Computed values

Calculations on the Ru-Zn compound RuZn5 (P-62m, #189) with PBEsol yield a volume of 13.5 Å³ per atom.